DFT results

r2SCAN+rVV10 shifted to the HSE06 gap run on C15H10Br2O [P-1] finished: refractive index at long wavelengths = 1.81, electronic permittivity = 3.29, refractive index at 589 nm = 1.86, birefringence at long wavelengths = 0.153, birefringence at 589 nm = 0.172, Abbe number = 24
HSE run on La4FeOS6 [P6_3mc] finished: computed least direct gap = 2.70 eV